First-principles data

When an N atom (in C2H6N; bonded to 2 C, and to 2 Ru of the surface) of the adsorbed product of the step Ti(NMe2)4 → Ti(NMe2)3* + NMe2* on adsorbate-free Ru (0001) facet (θ = 0.99 nm⁻²) is calculated with PBEsol ΔSCF on r2SCAN+rVV10 geometries (remark: not checked against measurements; the product may have lower forms), the N 1s core-electron binding energy shift (ΔCEBE) referenced to N attached to 2 C and one Ti in gaseous Ti(N(CH3)2)4 after addition of the work function of the surface without adsorbates is 0.83 eV.
When an N atom (in C2H8NOSi; bonded to 2 C and Si) of the adsorbed product of the step O-SiH(NMe2)2* + H2O → O-SiH(NMe2)(OH)* + HNMe2 (earlier: SiH(NMe2)3 binds at O-H and loses NMe2 as HNMe2) on α-cristobalite SiO2(101) with 4.9 single silanols per nm² (coverage 0.61 per nm²) is calculated with PBEsol ΔSCF on r2SCAN+rVV10 geometries (remark: not checked against measurements; the product may have lower forms), the N 1s XPS chemical shift vs. gas-phase SiH[N(CH3)2]3 (N bonded to 2 C and Si) is 0.44 eV.
When Ge on Si's site next to N on Si's site in diamond cubic Si (Fd-3m) (charge -1, atom: N with 3 Si at 1.83 Å, part of the defect) is calculated with r2SCAN ΔSCF (remark: such values missed their lab check; one k-point can split like atoms by about 0.3 eV), the N 1s core-level shift with respect to N_Si in the -1 charge state is 0.00 eV, the N 1s initial-state CLS vs. N_Si (q = -1) is 0.00 eV and the final-state contribution to the N 1s core-level shift relative to N on the Si site in charge state -1 is 0.00 eV.
We ran HSE06 ΔSCF on r2SCAN+rVV10 geometries on an N atom (in a molecule with no bond to the surface; bonded to 2 H and C; accepting an H bond from O) of intact adsorbed aniline on α-Al2O3 (0001) (hydroxylated, bridging OH: 15.3 nm⁻²) (θ = 0.73 nm⁻²) (remark: not checked against measurements) and found that its N 1s core-level shift with respect to N bound to 2 H and C in gaseous aniline is -0.51 eV.
When an N atom (bonded to 3 Si at 1.71 to 1.73 Å; 1.7 Å from the defect's centre; 6.2 Å into the amorphous Si3N4 from the interface) at a Si dangling bond (backed by three N) (charge -1; 5.4 Å into the amorphous Si3N4 from the interface) in a stack of SiO2/Si3N4 stack (structure 2) is calculated with HSE06 ΔSCF (remark: atoms' shifts narrowly missed their lab check; one small model of the interface; the defect has rebonded away from its first site; not converged with the cell's size), the EB − ⟨EB⟩ for N 1s (average taken inside the amorphous Si3N4 without the defect) is -0.60 eV.
When the point defect Sn(Si) in beta-Si3N4 (charge -2, atom: N with 2 Si at 1.68 Å and 1 Sn at 2.12 Å, 2.0 Å from the defect) is calculated with HSE06 ΔSCF on r2SCAN geometries (remark: such values missed their lab check), the N 1s binding energy shift with respect to the corresponding site in the pristine bulk is -2.32 eV and the N 1s binding energy minus its site-averaged value in the defect-free lattice is -2.22 eV.
We ran PBEsol ΔSCF on r2SCAN+rVV10 geometries on an N atom (bonded to 2 C and Zr, and to Ga of the surface; N-C 1.47 to 1.48 Å, N-Zr 2.26 Å, N-surface Ga 2.07 Å) of intact adsorbed ZrCp(NMe2)3 on amorphous InGaZnO4 bearing 6.9 OH groups per square nanometer (θ = 0.86 nm⁻²) (remark: not checked against measurements; one small patch, and a learned potential made the glass; the surface is metastable, as it has a lower form; at best metastable, as a reacted form is lower) and found that its N 1s core-level shift relative to N bonded to 2 C and Zr in gas-phase ZrCp(NMe2)3 is 0.75 eV.
When an N atom (bonded to 2 C and Hf) of intact adsorbed HfCp(NMe2)3 on clean monoclinic HfO2(-111) surface (θ = 0.76 nm⁻²) is calculated with PBEsol ΔSCF on r2SCAN+rVV10 geometries (remark: not checked against measurements), the XPS N 1s chemical shift referenced to N bonded to 2 C and one Hf in gaseous tris(dimethylamido)cyclopentadienylhafnium is -0.53 eV.
When an N atom (in C6H6N; bonded to H and C, and to Zr of the surface) of the adsorbed product of the step OH* + aniline → NHPh* + H2O on hydroxylated monoclinic ZrO2(-111), with 4.5 bridging OH per nm² (coverage 0.75 per nm²) is calculated with PBEsol ΔSCF on r2SCAN+rVV10 geometries (remark: not checked against measurements; the product may have lower forms), the N 1s core-level shift with respect to N bound to 2 H and C in gaseous aniline is -3.22 eV.
When an N atom (bonded to 2 O) of intact adsorbed NO2 on adsorbate-free Cu (111) facet (θ = 1.14 nm⁻²) is calculated with PBEsol ΔSCF on r2SCAN+rVV10 geometries (remark: not checked against measurements), the XPS chemical shift of N 1s vs. N bonded to 3 H in NH3(g) (adsorbate-free surface work function added) is 0.02 eV.
When B on Ga's site in wurtzite GaN (P63mc) (charge 0, atom: N with 4 Ga at 1.93 to 1.94 Å, 3.3 Å from the defect) is calculated with PBEsol ΔSCF on r2SCAN geometries (remark: such values missed their lab check), the binding-energy shift of the N 1s photoemission peak from its position in the defect-free material is -0.09 eV.
We ran r2SCAN ΔSCF on r2SCAN+rVV10 geometries on an N atom (bonded to 2 C and Si, and to Co of the surface) of intact adsorbed SiMe3(NMe2) on adsorbate-free Co (0001) facet (θ = 1.19 nm⁻²) (remark: not checked against measurements) and found that its N 1s binding energy plus the adsorbate-free surface's work function, minus the 1s binding energy of N bonded to 2 C and one Si in gas-phase Me3SiNMe2 is 0.41 eV, its initial-state contribution to the N 1s core-level shift relative to N bonded to 2 C and Si in gas-phase SiMe3(NMe2), with the work function of the adsorbate-free surface added is 2.76 eV and its final-state contribution to the N 1s core-level shift relative to N bonded to 2 C and Si in gas-phase SiMe3(NMe2) (work function of the adsorbate-free surface added) is -2.35 eV.